First-principles data

Compound & Symmetry & System & Functional & Remark & Result \\
\hline
SrCaNI & R-3m & (11-20) surface, 7.7 Å film & DFT (PBEsol) & - & electron affinity χ 2.11 eV \\
monoclinic Sb$_{3}$AsSe$_{6}$ & P2$_{1}$/m & 2D sheet, 1 monolayer & r2SCAN+D3(BJ) & - & electron affinity χ 4.33 eV \\
Ca2Pt3PdGe4 & P-4m2 & neutral Ge vacancy (site 1 of 3), 30-atom cell & HSE03 & - & electronic density of states near the Fermi level (within about 0.4 eV) 0.446 states/eV per atom \\
RuNi4Si10 & R-3m & Ge substituting for Si (site 4 of 5), 3.33% Ge & DFT (PBEsol) & - & electronic density of states near the Fermi level (within about 0.4 eV) 0.269 states/eV per atom \\
tetragonal ordered Zr$_{0.8}$Ti$_{0.2}$Zn(110) surface & P4/mmm & 6.9 Å thick film & hybrid DFT (HSE06) & - & theoretical band gap E$_{g}$ 0.00 eV \\
rhombohedral Al$_{4}$Ga$_{3}$P$_{6}$As & R3m & Pb$_\text{Ga}$ center (next to 4 P), substituted fraction x = 1/9 & hybrid DFT (HSE06) & doubtful & total spin moment m$_{s}$ of the cell 1 Bohr magnetons \\
HfNb2Sb & Cmcm & (001) surface, 7.1 Å film & r2SCAN+SOC & - & electronic density of states near the Fermi level (within about 0.2 eV) 0.883 states/eV per atom \\
rhombohedral cesium strontium bromide (CsSrBr$_{3}$) & R3c & (11$\bar{2}$0) surface, 4.2 Å thick film & HSEsol & - & ionisation energy 7.01 eV \\
tetragonal titanium germanide (Ti$_{2}$Ge) & I4/mcm & (101) surface, 7.8 Å thick film & DFT (LDA) & doubtful: it includes the strain energy of another functional's geometry & surface formation energy 2.20 J/m2 \\
MgPt2In & P4/mmm & Ag substituting for Pt, 1 in 16 & vdW-DF-cx & - & electronic density of states near the Fermi level (within about 0.4 eV) 0.346 states/eV per atom \\
orthorhombic La-Al-Sn compound La$_{3}$Al$_{2}$Sn$_{2}$(010) surface & Immm & 4.6 Å thick film & DFT (r2SCAN) & - & surface formation energy 1.11 J/m2 \\
tetragonal Al$_{2}$In$_{2}$PSb$_{3}$ & P$\bar{4}$m2 & Al$_\text{P}$[0] center, vs. pure elements, 32 atoms/cell & DFT (PBEsol) & - & formation energy 1.92 eV \\
monoclinic Ru-Rh compound Ru$_{5}$Rh(010) surface & Cm & 5.4 Å thick film & DFT (r2SCAN) & - & electronic density of states near the Fermi level (within about 0.2 eV) 1.443 states/eV per atom \\
monoclinic In$_{4}$P$_{2}$AsSb & Cm & P$_\text{Sb}$[0] center (site 2 of 2), supercell size: 32 atoms & LC-ωPBE & - & theoretical max. energy gap near E$_{F}$ 4.746 eV; theoretical electronic gap between occupied and empty levels 4.746 eV \\
In3Ga5Se4S4 & Pm & sheet, 2 layers & HISS & doubtful & electron affinity χ 3.83 eV \\
monoclinic ruthenium aluminum phosphide (Ru$_{6}$Al$_{5}$P) & C2/m & Ga$_\text{Al}$ center (site 2 of 3), substituted fraction x = 1/10 & rSCAN & - & electronic density of states near the Fermi level (within about 0.4 eV) 0.554 states/eV per atom \\